Computed values

Within r²SCAN+rVV10, AlOBr (No. 29) is found to have a density of 3.42 g/cm³, an energy above competing phases of 29 meV/atom and a cohesive energy of 5.09 eV/atom.
Within DFT-r2SCAN, Pd6Ba2Sb (No. 12) is found to have a volume of 21.4 Å³/atom.
Within DFT-r2SCAN, ZrAu2Hg (Fm-3m) is found to have a volume of 19.2 Å³/atom.
Al2Ga2SeS5 (No. 7) was studied in optB86b-vdW, where its magnetic moment equals 0.00 μB/atom.
WO2I2 (No. 139) was studied in rev-vdW-DF2, where its density equals 6.31 g/cm³ and its states at Fermi level equals 0.209 per eV per atom. As measured, WO2I2 (phase not stated) has a density of 6.39 g/cm³.
Within DFT-r2SCAN, V2Si2O9 (Pmn21) is found to have a formation energy of -2.68 eV/atom.
Si: the Si(001) surface with 1 Hf, 1 N and 1 H added, and 1 Si removed, structure edf215 was studied in PBEsol, where its energy from the start equals -1.43 eV.
Within PBEsol, configuration 028285 of 3 N and 3 H added to Ru(0001) lacking 1 host Ru is found to have an energy from the start of -1.21 eV.